DFT results

Task: estimate the PET-OMat-S (machine-learned potential) result for cubic Pb₃Ca (Pm-3m) (biaxial ε∥ = -3%, (001) plane) (remark: without LO-TO splitting).
Answer: highest Γ-point phonon frequency 151 1/cm

Q: What does MEAM (force field) give for orthorhombic CoMn₅ (Pmmm) (remark: without LO-TO splitting)?
A: The highest Γ-point phonon frequency is 248 1/cm.

Task: estimate the PET-OMAD-S (machine-learned potential) result for tetragonal Ga₄InNaSe₈ (P-42m) (remark: without LO-TO splitting).
Answer: highest Γ-point phonon frequency 283 1/cm

Q: What does MACE-MPA-0 (machine-learned potential) give for tetragonal Al₄GaSb₅ (I-4m2) (remark: without LO-TO splitting)?
A: The highest Γ-point phonon frequency is 290 1/cm.

Q: What does PET-OMat-S (machine-learned potential) give for tetragonal Ni₂CoTiGe₂ (P4mm) (remark: without LO-TO splitting)?
A: The highest Γ-point phonon frequency is 305 1/cm.

Task: estimate the PET-OMat-S (machine-learned potential) result for tetragonal Al₃AgP₂Se₂ (P-4m2) (remark: without LO-TO splitting).
Answer: highest Γ-point phonon frequency 440 1/cm

Q: What does SevenNet-0 (machine-learned potential) give for tetragonal NbTl₂Br₂I₄ (I4/mmm) (remark: doubtful: it relaxed to a cell whose proportions differ from the given one's by over 8%; without LO-TO splitting)?
A: The highest Γ-point phonon frequency is 236 1/cm.

Task: estimate the r2SCAN+D3(BJ) result for C28H30O2S2 (P-1) (remark: without LO-TO splitting).
Answer: highest Γ-point phonon frequency 3193 1/cm